First-principles data

Task: estimate the DFT (PBEsol) result for RuFe2Pt (space group P4/mmm).
Answer: average DOS within approximately ±0.4 eV of the Fermi level 1.045 states/eV per atom and largest atomic spin magnetic moment 2.509 μ_B

In experiments on Cu2Se (α, Fm-3m) at ambient pressure, the hole mass is 0.5 m_e.
Task: estimate the DFT (PBE) result for copper(I) selenide (Cu2Se) (space group Pn-3m) (pressure: 3 GPa) (remark: doubtful).
Answer: harmonic average of the effective mass of holes over crystal directions 0.724 m_e